cadmium selenide (CdSe) (space group R3m, no. 160) | N12 | calculated electronic band gap 0.61 eV; vs lab value: CdSe (P63mc): band gap 1.7 eV (bulk)
Mg4CdSnS6 (space group P2/m) | hybrid DFT (HSE06) | calculated direct band gap 2.769 eV